DFT results

NpAc6O12 (R-3)
functional: Boltzmann equation in r2SCAN
ratio of coherence conductivity κc to total lattice thermal conductivity κL at 300 K (BTE with the r2SCAN functional): 7.75 %
mean relative phonon linewidth at 300 K (BTE, r2SCAN): 2.08 %

CdGeO3 ilmenite (R-3)
functional: Boltzmann equation in r2SCAN
ratio of coherence conductivity κc to total lattice thermal conductivity κL at 300 K (BTE with the r2SCAN functional): 3.00 %
lattice thermal conductivity anisotropy ratio κ_max/κ_min at 300 K (BTE, r2SCAN): 1.31
lattice contribution to the thermal conductivity along the least conducting axis at 300 K, calculated by solving the BTE with the r²SCAN functional: 7.36 W m-1 K-1
mean relative phonon linewidth at 300 K (BTE, r2SCAN): 1.80 %
isotropic average of the lattice thermal conductivity tensor at 300 K (Boltzmann transport, r2SCAN meta-GGA): 8.87 W m-1 K-1
average lattice thermal conductivity at 300 K for a grain size of 20 nm (r2SCAN): 3.3 W m-1 K-1

olivine-type GaYCaO4 (Pnma)
functional: Boltzmann equation in r2SCAN
ratio of coherence conductivity κc to total lattice thermal conductivity κL at 300 K (BTE with the r2SCAN functional): 4.57 %
mean relative phonon linewidth at 300 K (BTE, r2SCAN): 1.47 %

beta-NaFeO2-type InLiS2
functional: Boltzmann equation in r2SCAN
ratio of coherence conductivity κc to total lattice thermal conductivity κL at 300 K (BTE with the r2SCAN functional): 1.54 %
lattice thermal conductivity anisotropy ratio κ_max/κ_min at 300 K (BTE, r2SCAN): 1.22
lattice contribution to the thermal conductivity along the least conducting axis at 300 K, calculated by solving the BTE with the r²SCAN functional: 5.95 W m-1 K-1
mean relative phonon linewidth at 300 K (BTE, r2SCAN): 1.19 %
isotropic average of the lattice thermal conductivity tensor at 300 K (Boltzmann transport, r2SCAN meta-GGA): 6.43 W m-1 K-1
experiment: thermal conductivity 0.076 W/(cm K)

IrBi6O12 (R-3)
functional: Boltzmann equation in r2SCAN
ratio of coherence conductivity κc to total lattice thermal conductivity κL at 300 K (BTE with the r2SCAN functional): 22.00 %
mean relative phonon linewidth at 300 K (BTE, r2SCAN): 4.10 %

In4Sc2O9 (P-3c1)
functional: Boltzmann equation in r2SCAN
ratio of coherence conductivity κc to total lattice thermal conductivity κL at 300 K (BTE with the r2SCAN functional): 5.04 %
lattice thermal conductivity anisotropy ratio κ_max/κ_min at 300 K (BTE, r2SCAN): 1.00
lattice contribution to the thermal conductivity along the least conducting axis at 300 K, calculated by solving the BTE with the r²SCAN functional: 10.42 W m-1 K-1
mean phonon Γ/ω (r2SCAN, 300 K): 1.8 %
Tr(κL)/3 (r2SCAN, T = 300 K): 10.43 W m-1 K-1

SrNd2O4 (Fd-3m)
functional: Boltzmann equation in r2SCAN
ratio of coherence conductivity κc to total lattice thermal conductivity κL at 300 K (BTE with the r2SCAN functional): 3.51 %
lattice thermal conductivity anisotropy ratio κ_max/κ_min at 300 K (BTE, r2SCAN): 1.00
lattice contribution to the thermal conductivity along the least conducting axis at 300 K, calculated by solving the BTE with the r²SCAN functional: 10.70 W m-1 K-1
mean phonon Γ/ω (r2SCAN, 300 K): 2.2 %
Tr(κL)/3 (r2SCAN, T = 300 K): 10.7 W m-1 K-1

Ga2CoS4 (I-4)
functional: Boltzmann equation in r2SCAN
ratio of coherence conductivity κc to total lattice thermal conductivity κL at 300 K (BTE with the r2SCAN functional): 0.00 %
mean phonon Γ/ω (r2SCAN, 300 K): 0.6 %

SnAlLiSe4 (I-4)
functional: Boltzmann equation in r2SCAN+rVV10
ratio of coherence conductivity κc to total lattice thermal conductivity κL at 300 K (BTE with the r2SCAN functional): 1.18 %
lattice thermal conductivity anisotropy ratio κ_max/κ_min at 300 K (BTE, r2SCAN): 1.59
lattice contribution to the thermal conductivity along the least conducting axis at 300 K, calculated by solving the BTE with the r²SCAN functional: 3.95 W m-1 K-1
mean relative phonon linewidth at 300 K (BTE, r2SCAN): 1.13 %
average κ_lat (r2SCAN+vdW, 300 K): 4.72 W m-1 K-1

InCdSbS (R3m)
functional: Boltzmann equation in r2SCAN+rVV10
ratio of coherence conductivity κc to total lattice thermal conductivity κL at 300 K (BTE with the r2SCAN functional): 0.89 %
mean relative phonon linewidth at 300 K (BTE, r2SCAN): 1.71 %

SnBe2SiP4 (I-4)
functional: Boltzmann equation in r2SCAN
ratio of coherence conductivity κc to total lattice thermal conductivity κL at 300 K (BTE with the r2SCAN functional): 0.00 %
lattice thermal conductivity anisotropy ratio κ_max/κ_min at 300 K (BTE, r2SCAN): 1.25
lattice contribution to the thermal conductivity along the least conducting axis at 300 K, calculated by solving the BTE with the r²SCAN functional: 36.88 W m-1 K-1
mean relative phonon linewidth at 300 K (BTE, r2SCAN): 0.30 %
isotropic average of the lattice thermal conductivity tensor at 300 K (Boltzmann transport, r2SCAN meta-GGA): 43.12 W m-1 K-1

Ag2MgSnTe4 (I-42m)
functional: Boltzmann equation in r2SCAN+rVV10
ratio of coherence conductivity κc to total lattice thermal conductivity κL at 300 K (BTE with the r2SCAN functional): 9.31 %
ratio of the largest to the smallest principal lattice thermal conductivity at 300 K in r2SCAN with van der Waals interactions: 1.28
minimum over directions of the lattice thermal conductivity (LTC) at 300 K using r²SCAN with a dispersion correction: 0.84 W m-1 K-1
mean relative phonon linewidth at 300 K (dispersion-corrected r2SCAN): 5.1 %
isotropic average of the lattice thermal conductivity tensor at 300 K (Boltzmann transport, r2SCAN meta-GGA): 0.99 W m-1 K-1

ZnCdSi2P4 (I-4)
functional: Boltzmann equation in r2SCAN
ratio of coherence conductivity κc to total lattice thermal conductivity κL at 300 K (BTE with the r2SCAN functional): 0.64 %
lattice thermal conductivity anisotropy ratio κ_max/κ_min at 300 K (BTE, r2SCAN): 1.05
lattice contribution to the thermal conductivity along the least conducting axis at 300 K, calculated by solving the BTE with the r²SCAN functional: 14.79 W m-1 K-1
mean relative phonon linewidth at 300 K (BTE, r2SCAN): 0.74 %
isotropic average of the lattice thermal conductivity tensor at 300 K (Boltzmann transport, r2SCAN meta-GGA): 15.33 W m-1 K-1
average lattice thermal conductivity at 300 K for a grain size of 20 nm (r2SCAN): 2.28 W m-1 K-1

RuP4 (C2221)
functional: Boltzmann equation in r2SCAN
ratio of coherence conductivity κc to total lattice thermal conductivity κL at 300 K (BTE with the r2SCAN functional): 0.33 %
lattice thermal conductivity anisotropy ratio κ_max/κ_min at 300 K (BTE, r2SCAN): 1.37
lattice contribution to the thermal conductivity along the least conducting axis at 300 K, calculated by solving the BTE with the r²SCAN functional: 23.18 W m-1 K-1
mean relative phonon linewidth at 300 K (BTE, r2SCAN): 0.32 %
Tr(κL)/3 (r2SCAN, T = 300 K): 27.5 W m-1 K-1

Ga4CdAs4S (R3m)
functional: Boltzmann equation in r2SCAN+rVV10
ratio of coherence conductivity κc to total lattice thermal conductivity κL at 300 K (BTE with the r2SCAN functional): 1.00 %
lattice thermal conductivity anisotropy ratio κ_max/κ_min at 300 K (BTE, r2SCAN): 2.10
lattice contribution to the thermal conductivity along the least conducting axis at 300 K, calculated by solving the BTE with the r²SCAN functional: 9.01 W m-1 K-1
mean relative phonon linewidth at 300 K (BTE, r2SCAN): 0.70 %
isotropic average of the lattice thermal conductivity tensor at 300 K (Boltzmann transport, r2SCAN meta-GGA): 15.62 W m-1 K-1

Al10Si2O19 (Pm)
functional: Boltzmann equation in r2SCAN+rVV10
ratio of coherence conductivity κc to total lattice thermal conductivity κL at 300 K (BTE with the r2SCAN functional): 3.85 %
lattice thermal conductivity anisotropy ratio κ_max/κ_min at 300 K (BTE, r2SCAN): 4.92
lattice contribution to the thermal conductivity along the least conducting axis at 300 K, calculated by solving the BTE with the r²SCAN functional: 6.93 W m-1 K-1
mean relative phonon linewidth at 300 K (BTE, r2SCAN): 0.89 %
average κ_lat (r2SCAN+vdW, 300 K): 16.3 W m-1 K-1

tetradymite-type Sb2Te2Se (R-3m)
functional: Boltzmann equation in r2SCAN+rVV10
ratio of coherence conductivity κc to total lattice thermal conductivity κL at 300 K (BTE with the r2SCAN functional): 8.46 %
lattice thermal conductivity anisotropy ratio κ_max/κ_min at 300 K (BTE, r2SCAN): 3.73
minimum over directions of the lattice thermal conductivity (LTC) at 300 K using r²SCAN with a dispersion correction: 0.681 W m-1 K-1
mean relative phonon linewidth at 300 K (dispersion-corrected r2SCAN): 3.4 %
isotropic average of the lattice thermal conductivity tensor at 300 K (Boltzmann transport, r2SCAN meta-GGA): 1.92 W m-1 K-1

InSb3Te6 (P21/m)
functional: Boltzmann equation in r2SCAN+rVV10
ratio of coherence conductivity κc to total lattice thermal conductivity κL at 300 K (BTE with the r2SCAN functional): 32.16 %
lattice thermal conductivity anisotropy ratio κ_max/κ_min at 300 K (BTE, r2SCAN): 4.37
lattice contribution to the thermal conductivity along the least conducting axis at 300 K, calculated by solving the BTE with the r²SCAN functional: 0.23 W m-1 K-1
mean relative phonon linewidth at 300 K (BTE, r2SCAN): 5.41 %
isotropic average of the lattice thermal conductivity tensor at 300 K (Boltzmann transport, r2SCAN meta-GGA): 0.56 W m-1 K-1

Lu2S3 (R-3c)
functional: Boltzmann equation in r2SCAN
ratio of coherence conductivity κc to total lattice thermal conductivity κL at 300 K (BTE with the r2SCAN functional): 2.00 %
lattice thermal conductivity anisotropy ratio κ_max/κ_min at 300 K (BTE, r2SCAN): 1.29
lattice contribution to the thermal conductivity along the least conducting axis at 300 K, calculated by solving the BTE with the r²SCAN functional: 5.96 W m-1 K-1
mean relative phonon linewidth at 300 K (BTE, r2SCAN): 1.72 %
isotropic average of the lattice thermal conductivity tensor at 300 K (Boltzmann transport, r2SCAN meta-GGA): 6.54 W m-1 K-1

NbCu3Te2S2 (Cmm2)
functional: Boltzmann equation in r2SCAN+rVV10
ratio of coherence conductivity κc to total lattice thermal conductivity κL at 300 K (BTE with the r2SCAN functional): 0.75 %
lattice thermal conductivity anisotropy ratio κ_max/κ_min at 300 K (BTE, r2SCAN): 1.13
lattice contribution to the thermal conductivity along the least conducting axis at 300 K, calculated by solving the BTE with the r²SCAN functional: 5.78 W m-1 K-1
mean relative phonon linewidth at 300 K (dispersion-corrected r2SCAN): 1.4 %
average κ_lat (r2SCAN+vdW, 300 K): 6.26 W m-1 K-1

Bi3NdS6 (P21/m)
functional: Boltzmann equation in r2SCAN+rVV10
ratio of coherence conductivity κc to total lattice thermal conductivity κL at 300 K (BTE with the r2SCAN functional): 15.04 %
lattice thermal conductivity anisotropy ratio κ_max/κ_min at 300 K (BTE, r2SCAN): 3.12
lattice contribution to the thermal conductivity along the least conducting axis at 300 K, calculated by solving the BTE with the r²SCAN functional: 0.88 W m-1 K-1
mean relative phonon linewidth at 300 K (BTE, r2SCAN): 3.17 %
average κ_lat (r2SCAN+vdW, 300 K): 1.62 W m-1 K-1

AlZnSbTe (R3m)
functional: Boltzmann equation in r2SCAN+rVV10
ratio of coherence conductivity κc to total lattice thermal conductivity κL at 300 K (BTE with the r2SCAN functional): 0.28 %
lattice thermal conductivity anisotropy ratio κ_max/κ_min at 300 K (BTE, r2SCAN): 1.08
lattice contribution to the thermal conductivity along the least conducting axis at 300 K, calculated by solving the BTE with the r²SCAN functional: 15.71 W m-1 K-1
mean relative phonon linewidth at 300 K (BTE, r2SCAN): 0.66 %
average κ_lat (r2SCAN+vdW, 300 K): 16.5 W m-1 K-1

Al2Cu2SeS3 (C2)
functional: Boltzmann equation in r2SCAN
ratio of coherence conductivity κc to total lattice thermal conductivity κL at 300 K (BTE with the r2SCAN functional): 1.90 %
lattice thermal conductivity anisotropy ratio κ_max/κ_min at 300 K (BTE, r2SCAN): 1.09
lattice contribution to the thermal conductivity along the least conducting axis at 300 K, calculated by solving the BTE with the r²SCAN functional: 5.76 W m-1 K-1
mean phonon Γ/ω (r2SCAN, 300 K): 2.5 %
Tr(κL)/3 (r2SCAN, T = 300 K): 6.07 W m-1 K-1

Sc2SeS2 (Immm)
functional: Boltzmann equation in r2SCAN+rVV10
ratio of coherence conductivity κc to total lattice thermal conductivity κL at 300 K (BTE with the r2SCAN functional): 1.45 %
lattice thermal conductivity anisotropy ratio κ_max/κ_min at 300 K (BTE, r2SCAN): 1.76
lattice contribution to the thermal conductivity along the least conducting axis at 300 K, calculated by solving the BTE with the r²SCAN functional: 7.62 W m-1 K-1
mean relative phonon linewidth at 300 K (BTE, r2SCAN): 1.32 %
isotropic average of the lattice thermal conductivity tensor at 300 K (Boltzmann transport, r2SCAN meta-GGA): 10.46 W m-1 K-1